DFT results

r2SCAN+rVV10 predicts that Ba3O11Te4 (#2) has a shear modulus of 19 GPa and a Young's modulus of 50 GPa.
r2SCAN+U gives CuCrSbO6 (P42nm) a shear modulus of 89 GPa and a Young's modulus of 235 GPa.
r²SCAN predicts that Tl2GeSe3 (P-1) has a shear modulus of 7 GPa and a Young's modulus of 18 GPa.
r2SCAN+rVV10 gives GdTe6Th (#6) a shear modulus of 8 GPa and a Young's modulus of 22 GPa.
r2SCAN+U predicts that O8V3Zn2 (#159) has a shear modulus of 58 GPa and a Young's modulus of 155 GPa.
r²SCAN predicts that Hf7N8 (#225) has a shear modulus of 180 GPa and a Young's modulus of 436 GPa.
r²SCAN gives Mn4N3 (#139) a shear modulus of 101 GPa and a Young's modulus of 245 GPa.
r2SCAN+rVV10 predicts that In3N2Y7 (#139) has a shear modulus of 48 GPa and a Young's modulus of 120 GPa.
r2SCAN+rVV10 gives Cu2GeS2Te (#9) a shear modulus of 31 GPa and a Young's modulus of 82 GPa.
r²SCAN predicts that Ru3Sc5 (#193) has a shear modulus of 39 GPa and a Young's modulus of 104 GPa.
r2SCAN+rVV10 predicts that KLaSi(CN2)4 (P21212) has a shear modulus of 19 GPa and a Young's modulus of 50 GPa.
When Tc (P63/mmc) is measured, the shear modulus is 124 GPa (hcp, polycrystal, 78 K) and the Young's modulus is 322 GPa (hcp, polycrystal, 298 K). r2SCAN+rVV10 gives hcp Tc a shear modulus of 137 GPa and a Young's modulus of 359 GPa.